tetragonal HfTi4C2N3 (space group I4mm), Zr_Hf, 1 in 5 / DFT (PBEsol) / density of states within about 0.4 eV of the Fermi energy 0.315 states/eV per atom